{"compound": "F-modified Al(111) (1.2 F nm⁻² added to the bare surface)", "system": "recoil ejection of F from the surface, kick along the outward normal to the F atom, which has 1 F-Al bond to the surface and is outermost, 0.83 nm² cell at 0 K, one trajectory after a recoil of 6.61 eV", "method": "r²SCAN molecular dynamics", "remark": "the fragment may still share charge with the slab where its flight was stopped", "force on fluorine directed back towards the surface at 6.83 fs [eV/Å]": 3.26, "force on fluorine directed back towards the surface at 14.77 fs [eV/Å]": 2.40, "force on fluorine directed back towards the surface at 22.49 fs [eV/Å]": 1.78, "force on fluorine directed back towards the surface at 33.21 fs [eV/Å]": 1.24, "force on fluorine directed back towards the surface at 45.52 fs [eV/Å]": 0.49, "force on fluorine directed back towards the surface at 56.68 fs [eV/Å]": 0.38}
{"compound": "clean amorphous HfO2 after replacing O with 2 F at 0.8 nm⁻²", "system": "recoil ejection of F from the surface, kick along the outward normal to the F atom, which has 2 F-Hf bonds to the surface and lies 0.57 Å below the highest atom, 1.19 nm² cell at 0 K, one trajectory after a recoil of 9.467 eV", "method": "r²SCAN molecular dynamics", "remark": "the fragment may still share charge with the slab where its flight was stopped; a learned potential made the glass", "force on fluorine directed back towards the surface at 50.77 fs [eV/Å]": 0.73, "force on fluorine directed back towards the surface at 60.87 fs [eV/Å]": 0.52}